First-principles data

Crystal & Method & Ti-N bond length in the transition state (breaking bond) [Å] & Imaginary frequency of the transition state (magnitude, rigid slab) [1/cm] & net Bader charge of the adsorbate at the transition state [e] & ΔE$_{ZPE}$‡ for the forward reaction [eV] \\
\hline
breakdown of Ti(NH$_2$)Br$_4$ already adsorbed on N/Ti-terminated TiN(100) into TiBr$_4$* and NH$_2$* & rev-vdW-DF2 & 2.93 & 157 & -1.19 & -0.01 \\